aluminum selenide (Cc, No. 9), (0 1 0)-oriented surface / r2SCAN meta-GGA / ionisation energy: 5.95 eV
La-Mg-Ga compound LaMgGa (P-62m, No. 189), temperature: 300, doping: 20 / a constant relaxation time in r2SCAN with spin-orbit coupling / n-type Seebeck coefficient S (CRTA, n = 10²⁰ cm⁻³, T = 300 K): -34 μV/K / constant-relaxation-time thermoelectric power for 10²⁰ holes/cm³ at 300 K: -12 μV/K
AgCuHgSiSe4 (I-4), interstitial Ni / r2SCAN, against HSE06's band edges / E$_C$ − E$_D$: 0.16 eV / depth ΔE of the deepest defect level from the closer of E$_c$ and E$_v$: 0.16 eV
Li-Pd-Ag compound LiPd$_2$Ag$_3$ (Cmmm, No. 65) / r2SCAN meta-GGA / bulk modulus B: 107 GPa